Computed values

When a gain peak (mostly the antisymmetric C-H stretch of CH2 bonded to two C) in the infrared difference spectrum (after less before, reacting groups only, field normal to the surface, 20 cm-1 line width) of the step Ru(EtCp)2 → C14H17Ru* + H* (Ru(EtCp)2 dissociates at a C-H bond of an ethyl's CH3) on bare Ir(111) (1.0 nm² cell) is calculated with r²SCAN+rVV10 (remark: not checked against measurements; the product may have lower forms), the height-matched single-line IR intensity gained per simulation cell is 4.4 km/mol.
We ran r²SCAN+rVV10 on a gain peak (mostly the O-H stretch of hydrogen-bonded OH bonded to two Al) in the infrared difference spectrum (after less before, reacting groups only, field normal to the surface, 20 cm-1 line width) of the step Ru(dmbd)(CO)3 → Ru(dmbd)(CO)2* + CO (dmbd = 2,3-dimethylbutadiene) on hydroxylated α-Al₂O₃(0001) (15.3 bridging OH/nm²) (slab model with a cell area of 1.4 nm²) (remark: not checked against measurements; the product may have lower forms) and found that its height-matched single-line IR intensity gained per simulation cell is 88 km/mol.
We ran r²SCAN+rVV10 on a gain peak (mostly the symmetric Si-H stretch of SiH3 bonded to Si) in the infrared difference spectrum (after less before, reacting groups only, field normal to the surface, 20 cm-1 line width) of the step Si2H6(g) → Si2H5* + H* (at two neighbouring top atoms (bare Si and bare Si)) on Si(111) surface with all other sites capped by H (slab model with a cell area of 1.2 nm²) (remark: not checked against measurements; the product may have lower forms) and found that its height-matched single-line IR intensity gained per simulation cell is 57 km/mol.
When a gain peak (mostly the antisymmetric N-H stretch of hydrogen-bonded NH2 bonded to Si) in the infrared difference spectrum (after less before, reacting groups only, field normal to the surface, 20 cm-1 line width) of the step N-H* + SiMe3(NMe2) → N-SiMe3* + HNMe2 on β-Si3N4(10-10) with 4.5 NH2 and 4.5 NH per nm² (1.3 nm² cell) is calculated with r²SCAN+rVV10 (remark: not checked against measurements; the product may have lower forms), the height-matched single-line IR intensity gained per simulation cell is 8.0 km/mol.
When a gain peak (mostly the Ge-H stretch of GeH bonded to three Ge; the higher in wavenumber of 2 such) in the infrared difference spectrum (after less before, reacting groups only, field normal to the surface, 20 cm-1 line width) of the step Ge-H* + SiMe3(NMe2) → Ge-SiMe3* + HNMe2 on Ge(111), with one H on each top Ge atom (1.2 nm² cell) is calculated with r²SCAN+rVV10 (remark: not checked against measurements; the product may have lower forms), the height-matched single-line IR intensity gained per simulation cell is 36 km/mol.
We ran r²SCAN+rVV10 on a gain peak (mostly the O-H stretch of weakly hydrogen-bonded OH bonded to Si) in the infrared difference spectrum (after less before, reacting groups only, field normal to the surface, 20 cm-1 line width) of the step O-H* + HfCl4 → O-HfCl3* + HCl on Si₀.₅Ge₀.₅(100) with each dimer bearing OH at its Si end and H at its Ge end, on alternating sides from dimer to dimer along the row (slab model with a cell area of 1.2 nm²) (remark: not checked against measurements; one random arrangement of the alloy; the product may have lower forms) and found that its height-matched single-line IR intensity gained per simulation cell is 67 km/mol.
We ran r²SCAN+rVV10 on a gain peak (mostly the O-H stretch of hydrogen-bonded OH bonded to two Hf; the lower in wavenumber of 2 such) in the infrared difference spectrum (after less before, reacting groups only, field normal to the surface, 20 cm-1 line width) of the step O-H* + MoOCl4 → O-MoOCl3* + HCl on hydroxylated (-111) surface of monoclinic HfO₂ with 2.3 terminal OH/nm² and 2.3 bridging OH/nm² (slab model with a cell area of 1.3 nm²) (remark: not checked against measurements; other bonds also changed, which the equation doesn't show; the product may have lower forms) and found that its height-matched single-line IR intensity gained per simulation cell is 120 km/mol.
We ran r²SCAN+rVV10 on a gain peak (mostly the Mo-O stretch of O bonded to Mo) in the infrared difference spectrum (after less before, reacting groups only, field normal to the surface, 20 cm-1 line width) of the step MoO2Cl* → MoO2* + Cl* (earlier: MoO2Cl2 dissociates at its bond to Cl) on clean anatase-phase TiO₂ (101) (slab model with a cell area of 1.2 nm²) (remark: not checked against measurements; the product may have lower forms) and found that its height-matched single-line IR intensity gained per simulation cell is 31 km/mol.
When a gain peak (mostly the O-H stretch of hydrogen-bonded OH bonded to Si; the lower in wavenumber of 2 such) in the infrared difference spectrum (after less before, reacting groups only, field normal to the surface, 20 cm-1 line width) of the step O-SiMe3* + SiH(NMe2)3 → O-SiH(NMe2)2* + SiMe3(NMe2) (earlier: SiMe3(NMe2) binds at O-H and loses NMe2 as HNMe2) on SiO₂(101) (α-cristobalite, 4.9 single silanols/nm²) (slab model with a cell area of 1.6 nm²) is calculated with r²SCAN+rVV10 (remark: not checked against measurements; the product may have lower forms), the height-matched single-line IR intensity gained per simulation cell is 770 km/mol.
We ran r²SCAN+rVV10 on a gain peak (mostly the O-H stretch of weakly hydrogen-bonded OH bonded to Si) in the infrared difference spectrum (after less before, reacting groups only, field normal to the surface, 20 cm-1 line width) of the step O-H* + HfCl4 → O-HfCl3* + HCl on 4H-SiC(0001), with one OH on each top Si atom (1.0 nm² cell) (remark: not checked against measurements; an idealized termination; the product may have lower forms) and found that its height-matched single-line IR intensity gained per simulation cell is 23 km/mol.